DFT results

bare Pd(111) substrate, ordered monolayer of the carboxylic acid C11H5F17O2 (R-COOH → RCOO* + ½ H2, R = 1H,1H,2H,2H-perfluorodecyl), 2.54 molecules per nm², 1 per cell
functional: BEEF-vdW on rev-vdW-DF2 geometries
remark: not checked against measurements; r2SCAN+rVV10's magnetism here may be an artefact; without spin, though the layer may be magnetic
energy of reaction per attached molecule starting from the unfunctionalised substrate and the gas (negative if downhill): -0.64 eV

amorphous Hf2Si2O5N2, reaction Si-O + H2 → Si-H + H-O of one molecule with one Si-O bond, at one 1.59 Å bond picked as typical, with the attacked Si bonded to 2 O and 2 N, and the leaving O to 1 Si and 1 Hf at an angle of 171° to the bond
functional: r²SCAN on r²SCAN+rVV10 geometries
remark: barely checked against measurements; a learned potential made the glass; other bonds change too; probably about 0.2 eV too low, to judge by coupled cluster on molecules; the search is unsure in glasses with a metal; the attacked bond doesn't fully break
E<sub>TS</sub> (vs. free gas + empty glass): 2.52 eV
barrier height from the molecule's lowest-energy configuration adjacent to the bond: 2.69 eV

InP (indium monophosphide), B<sub>i</sub> center, charge +1
functional: PBEsol (partly with r²SCAN force constants) + T-matrix
remark: not checked against measurements; the defect's scattering is probably a little low; a charged defect's resonance can depend on the cell's size
frequency of the lowest phonon-scattering resonance, sharp or broad, determined from scattering phase shifts: 1.3 THz

amorphous In-Ga-Zn oxide (In:Ga:Zn = 2:1:2), O atom (bonded to 4 Zn; 3.77 Å from the defect) at interstitial H (charge -1; as H on metal; nearest metals Zn at 1.6 Å, In at 1.9 Å, Ga at 3.4 Å, Zn at 3.5 Å and Zn at 3.5 Å)
functional: LAK on r²SCAN geometries
remark: such values missed their lab check; a learned potential made the glass; usually not the lowest form at this charge
C_Q (e²qQ/h) of ¹⁷O: 1.14 MHz

potassium in place of an niobium atom in amorphous Ni<sub>60</sub>Nb<sub>40</sub>, mean over sites
functional: r2SCAN
remark: not checked against measurements; a learned potential made the glass; only 2 sites gave a value
substitution energy relative to bulk K and bulk Nb: 4.49 eV

a 5-atom In cluster on bare β-Si3N4(0001), lowest form found, unreacted with the surface
functional: r²SCAN+rVV10
remark: this method missed its lab check; the surface is metastable, as it has a lower form
E<sub>b</sub> = [n E<sub>adatom</sub>/slab − E<sub>cluster</sub>/slab − (n − 1) E<sub>slab</sub>]/n: 0.29 eV
energy to remove one atom from the cluster as an isolated adatom: 0.62 eV
binding energy per atom relative to free atoms (positive = bound): 3.38 eV
E_3 + E_2 − E<sub>N</sub> (adsorbed clusters, N the total number of atoms): 0.54 eV

Cu (copper) in Fm-3m, No. 225, cobalt atoms randomly occupying copper lattice sites, 2.9 per 100 lattice sites, begun with parallel moments
functional: PBEsol
remark: a cell was relaxed with other moments than it ended with
approx. Cu share of PDOS(E<sub>F</sub>): 78 %
approx. Co share of PDOS(E<sub>F</sub>): 22 %

a-In–Ga–Zn–O with cation ratio In:Ga:Zn = 1:1:2, Zn atom (bonded to 4 O at 1.90 to 2.11 Å), defect-free, quenched sample 7
functional: r²SCAN with semicore states
remark: such values missed their lab check; a learned potential made the glass
⁶⁷Zn quadrupole coupling C_Q (eQV_zz/h): 28.6 MHz